DFT results

potassium barium oxide (K6BaO4) [#186] by DFT-HSE06 => calculated minimum direct band gap 3.27 eV, calculated energy gap including spin-orbit interaction 3.10 eV
titanium rhenium silicide (TiReSi) [#189] by DFT-r2SCAN => average partial charge on titanium by Bader partitioning 1.45 e, average partial charge on rhenium by Bader partitioning -1.02 e, average partial charge on silicon by Bader partitioning -0.43 e
platinum silver boride (PtAgB) [#166] by DFT-r2SCAN => shear modulus of elasticity 42.6 GPa, E-modulus 114 GPa, Poisson's ratio ν 0.34, mass density 12.6 g/cc, hydrostatic bulk modulus 118 GPa, universal anisotropy factor AU 1.6
lanthanum nickel neptunium sulfide (La2NiNpS5) [#36] by DFT-r2SCAN => heat of formation -2.01 eV/atom
Bi2B8O15 [P21] by DFT-r2SCAN => hole effective mass at 2° from the normal to the bc plane 0.82 m_e, hole effective mass at 2 degrees from the crystallographic c direction 4.2 m_e
barium strontium calcium selenide (BaSrCa2Se4) [#10] by r2SCAN+rVV10 => bulk modulus K 48 GPa
MgHfN2 [I41/amd] by DFT-r2SCAN => electron band mass 0.28 m_e
cesium ruthenium bromide (CsRuBr6) [#216] by DFT-HSE06 => calculated band gap Eg 0.95 eV
Y2Pt4InAl [P-3m1] by DFT-r2SCAN => yttrium 4d density of states at the Fermi energy per eV per yttrium atom 0.57, platinum 5d density of states at the Fermi energy per eV per platinum atom 0.19, indium 5s density of states at the Fermi energy per eV per indium atom 0.050, indium 5p density of states at the Fermi energy per eV per indium atom 0.64, aluminum 3p density of states at the Fermi energy per eV per aluminum atom 0.70
ruthenium zinc germanide (Ru2Zn2Ge) [#127] by DFT-r2SCAN => ε″ (interband, 3 eV) 12, ε″ (interband, 5 eV) 8.8
ZnSc6S5 [C2/m] by DFT-r2SCAN => heat of formation -1.81 eV/atom
Sr-Ca-Mg compound Sr3Ca12Mg [#123] by DFT-r2SCAN => mean Sr Bader volume 32.4 Å3, mean Ca Bader volume 44.1 Å3, mean Mg Bader volume 75.2 Å3